the aqueous oxidation of the Ge-Si bond of GeH(SiH3)2-SiH3 (a cluster model of SiGe) by peracetic acid with HF, 3 further explicit waters, etchant at 1 mol/L, its parts already together, one-step oxidation / ωB97M-V/SMD//B3LYP-D4 (remark: this method missed its lab check; the change with temperature is unreliable; ωB97M-V's barriers for Ge and SiGe are far above those from measured etch rates) / Gibbs energy barrier at 80 °C (largest rise from the reactants or any minimum reached first) 128.9 kJ/mol / log10 of the Eyring rate per bond in s⁻¹ (80 °C, 1 mol/L of preassociated etchant) -6.2
acid hydrolysis of the Ge–Si bond in the SiGe cluster model GeH<sub>2</sub>(OH)-SiH<sub>3</sub> by aqueous H<sub>3</sub>O⁺, 3 extra explicit H2O, [etchant] = 1 M, direct route, no adduct / ωB97M-V/SMD//B3LYP-D4 (remark: this method missed its lab check; the change with temperature is unreliable; probably too high, as the hydronium must stay beside the bond; ωB97M-V's barriers for Ge and SiGe are far above those from measured etch rates) / Gibbs energy barrier at 80 °C (largest rise from the reactants or any minimum reached first) 211.7 kJ/mol / log10 of the Eyring rate per bond in s⁻¹ (80 °C, 1 mol/L of etchant) -18.4 / Gibbs energy barrier at 160 °C (largest rise from the reactants or any minimum reached first) 227.5 kJ/mol / log10 of the Eyring rate per bond in s⁻¹ (160 °C, 1 mol/L of etchant) -14.5
breaking of the Zr-O bond in a cluster model of ZrO<sub>2</sub>, Zr(OH)<sub>3</sub>-OZr(OH)<sub>3</sub>, on reaction with HF in the aqueous phase, 6 additional explicit water molecules, 1 M etchant, pathway in which the metal first binds the incoming group / ωB97M-V/SMD//B3LYP-D4 (remark: this method missed its lab check; the change with temperature is unreliable; the vibrations don't confirm a saddle; the metal has fewer neighbors than in many solids, so may react far more easily than its film; the metal may hold too few waters; ωB97M-V's barriers on metals are below measured ones; forms with a further bridge, which can be much lower, were left out) / Gibbs energy barrier at 80 °C (largest rise from the reactants or any minimum reached first) 47.5 kJ/mol / log10 of the Eyring rate per bond in s⁻¹ (80 °C, 1 mol/L of etchant) 5.8
Si-N bond breaking in silicon nitride (modeled by the cluster Si(NHSiH<sub>3</sub>)(NH<sub>2</sub>)<sub>2</sub>-NH<sub>2</sub>) by an aqueous F⁻/NH<sub>4</sub>⁺ etchant, 3 extra explicit H2O, [preassociated etchant] = 1 M, associative mechanism / ωB97M-V/SMD//B3LYP-D4 (remark: this method missed its lab check; the change with temperature is unreliable; ωB97M-V's Si-N barriers are far below those from measured etch rates) / Gibbs energy barrier at 80 °C (largest rise from the reactants or any minimum reached first) 45.6 kJ/mol / log10 of the Eyring rate per bond in s⁻¹ (80 °C, 1 mol/L of preassociated etchant) 6.1
H<sub>3</sub>PO<sub>4</sub>-promoted Si–O bond cleavage by water in the titanium silicate cluster Si(OH)<sub>3</sub>-OTi(OH)<sub>3</sub> in aqueous solution, 1 M etchant, 3 more waters treated explicitly, associative channel / ωB97M-V/SMD//B3LYP-D4 (remark: this method missed its lab check; the change with temperature is unreliable; the metal has fewer neighbors than in many solids, so may react far more easily than its film; the metal may hold too few waters; forms with a further bridge, which can be much lower, were left out) / Gibbs energy barrier at 80 °C (largest rise from the reactants or any minimum reached first) 81.5 kJ/mol / log10 of the Eyring rate per bond in s⁻¹ (80 °C, 1 mol/L of etchant) 0.8 / Gibbs energy barrier at 160 °C (largest rise from the reactants or any minimum reached first) 83.7 kJ/mol / log10 of the Eyring rate per bond in s⁻¹ (160 °C, 1 mol/L of etchant) 2.9
the aqueous oxidation of the Si-H bond of Si(OSiH3)2(SiH3)-H (a cluster model of silicon's native oxide) by H2O2 with F⁻, 3 further explicit waters, etchant at 1 mol/L, its parts already together, multistep oxidation / ωB97M-V/SMD//B3LYP-D4 (remark: this method missed its lab check; the change with temperature is unreliable) / Gibbs energy barrier at 80 °C (largest rise from the reactants or any minimum reached first) 100.1 kJ/mol / log10 of the Eyring rate per bond in s⁻¹ (80 °C, 1 mol/L of preassociated etchant) -1.9
aqueous-phase HCl attack cleaving the Mo–N linkage of the MoO<sub>2</sub>(OH)-NHMoO<sub>2</sub>OH cluster representing an oxidized molybdenum nitride surface, reactants plus 3 explicit H2O, preformed etchant complex conc. 1 M, incoming group attaches to the metal first / ωB97M-V/SMD//B3LYP-D4 (remark: this method missed its lab check; the change with temperature is unreliable; the metal has fewer neighbors than in many solids, so may react far more easily than its film; the metal may hold too few waters; ωB97M-V's barriers on metals are below measured ones; forms with a further bridge, which can be much lower, were left out) / Gibbs energy barrier at 80 °C (largest rise from the reactants or any minimum reached first) 27.9 kJ/mol / log10 of the Eyring rate per bond in s⁻¹ (80 °C, 1 mol/L of preassociated etchant) 8.7
reaction of Si(NHSiH<sub>3</sub>)<sub>2</sub>(NH<sub>2</sub>)-NHSiH<sub>3</sub> (cluster model of silicon nitride) with HO<sub>2</sub>⁻ in water that cleaves the Si-N bond of the cluster while leaving the O-O bond of HO<sub>2</sub>⁻ intact, 1 M etchant, 3 more waters treated explicitly, associative channel / ωB97M-V/SMD//B3LYP-D4 (remark: this method missed its lab check; the change with temperature is unreliable; ωB97M-V's Si-N barriers are far below those from measured etch rates) / Gibbs energy barrier at 80 °C (largest rise from the reactants or any minimum reached first) 65.7 kJ/mol / log10 of the Eyring rate per bond in s⁻¹ (80 °C, 1 mol/L of etchant) 3.1